{"compound": "SiC", "space_group": "F-43m, #216", "system": "(111) coherent twin boundary, rotation-type twin", "method": "r2SCAN with an RPA correction", "remark": "not checked against measurements", "fault energy per unit area [mJ/m²]": 4.9}